Computed values

lithium aluminum telluride (I-42d, No. 122)
functional: r2SCAN+SOC
valence split off energy: 0.83 eV
valence spin splitting: 6 meV
valence spin splitting coefficient α: 0.21 eV Å
conduction spin splitting: 0.00 meV

LiSrLaTeO6 (F-43m)
functional: r2SCAN+SOC
valence split off energy: 0.018 eV
valence spin splitting: 0.00 meV
conduction spin splitting: 0.00 meV